Computed values

With r2SCAN+rVV10, we obtain for AsH$_3$ adsorbed on bare Ti-terminated TiN(111) (coverage 1.08 per nm², reacted: split into As (on Ti) and 3 × H (on Ti), 3 As-H bonds opened) (remark: this method missed its lab check; the slab's magnetism is unchecked; the slab's magnetism is probably much exaggerated; other products may be lower) an adsorption energy with surface reaction, referenced to the gas-phase molecule (exothermic negative) of -7.10 eV.
With ωB97M-V//r2SCAN+rVV10, we obtain for atomic N adsorbed on α-cristobalite SiO2(101) with 4.9 Si-H per nm² (coverage 0.61 per nm², reacted: NH (with H from the surface, on Si)) (remark: not checked against measurements; other products may be lower) an adsorption energy with surface reaction, referenced to the gas-phase molecule (exothermic negative) of -3.64 eV.
Calculations on CF2 adsorbed on bare anatase TiO2(001) (coverage 0.78 per nm², reacted: split into CF (on O and Ti) and F (on Ti), 1 C-F bond opened) with rev-vdW-DF2//r2SCAN+rVV10 (remark: not checked against measurements; the real surface's reconstruction is left out; the surface is metastable, as it has a lower form; other products may be lower) yield an adsorption energy with surface reaction, referenced to the gas-phase molecule (exothermic negative) of -3.40 eV.
With ωB97M-V//r2SCAN+rVV10, we obtain for Si$_2$H$_6$ adsorption on clean Ia-3 Y$_2$O$_3$(111) (coverage 0.52 per nm², reacted: split into SiH3 (on Y) and SiH3 (on O), 1 Si-Si bond opened) (remark: not checked against measurements; other products may be lower) an adsorption energy with surface reaction, referenced to the gas-phase molecule (exothermic negative) of -2.50 eV.
Calculations on SiMe3(NHSiMe3) adsorbed on bare β-Si3N4(0001) (coverage 0.67 per nm², reacted: split into Si2C5H16N (on N and Si) and CH3 (on Si), 1 Si-C bond opened) with ωB97M-V//r2SCAN+rVV10 (remark: not checked against measurements; the surface is metastable, as it has a lower form; other products may be lower) yield an adsorption energy with surface reaction, referenced to the gas-phase molecule (exothermic negative) of -5.72 eV.
Calculations on dicobalt hexacarbonyl tert-butylacetylene adsorbed on bare GaN(10-10) (coverage 0.55 per nm², reacted: 1 of its Co on 1 Ga, 2 of its C on 1 N, 3 of its O on 1 Ga, rearranged, and in the adsorbate 1 C-C and 1 Co-C bonds formed) with r2SCAN+rVV10 (remark: not checked against measurements; other products may be lower) yield an adsorption energy with surface reaction, referenced to the gas-phase molecule (exothermic negative) of -4.72 eV.
Calculations on SiMe3Cl adsorbed on bare Si(111), with adatoms and rest atoms (2×2) (coverage 0.65 per nm², reacted: split into SiC3H9 (on Si) and Cl (on Si), 1 Si-Cl bond opened) with r2SCAN+rVV10 (remark: this method missed its lab check; other products may be lower) yield an adsorption energy with surface reaction, referenced to the gas-phase molecule (exothermic negative) of -2.02 eV.
With HSE06-D3//r2SCAN+rVV10, we obtain for SiH3(NMe2) adsorbed on Ge(100)-(2×1), with one SH and one H on each dimer, and every SH on the same side of the row (coverage 0.78 per nm², reacted: SiC2H10N (with H from the surface, unbound)) (remark: not checked against measurements; other products may be lower) an adsorption energy with surface reaction, referenced to the gas-phase molecule (exothermic negative) of -0.72 eV.
With RPBE-D3//r2SCAN+rVV10, we obtain for O$_3$ on the GaAs(100)-(2×2):As-S dimer surface (coverage 0.78 per nm², reacted: split into 3 × O (on As and Ga), 2 O-O bonds opened) (remark: not checked against measurements; other products may be lower) an adsorption energy with surface reaction, referenced to the gas-phase molecule (exothermic negative) of -6.24 eV.
With rev-vdW-DF2//r2SCAN+rVV10, we obtain for SiH3(NMe2) adsorbed on AlN(0001), with OH on three in four of the top Al atoms and H2O on the rest (coverage 1.00 per nm², reacted: SiC2H10N (with H from the surface, unbound)) (remark: not checked against measurements; the slab has an unscreened polarization field; the surface is metastable, as it has a lower form; other products may be lower) an adsorption energy with surface reaction, referenced to the gas-phase molecule (exothermic negative) of -0.55 eV.
With rev-vdW-DF2, we obtain for atomic N adsorbed on Pt(111), with a quarter layer of O in fcc hollows (2×2) (coverage 0.94 per nm², reacted: NO (with O from the surface, on Pt)) (remark: not checked against measurements; other products may be lower) an adsorption energy with surface reaction, referenced to the gas-phase molecule (exothermic negative) of -4.97 eV.
Calculations on F$_2$ adsorbed on W(110)-(2×1)-O with 0.5 ML O in threefold hollows (coverage 0.88 per nm², reacted: split into 2 × F (on W), 1 F-F bond opened) with rev-vdW-DF2 (remark: not checked against measurements) yield an adsorption energy with surface reaction, referenced to the gas-phase molecule (exothermic negative) of -7.55 eV.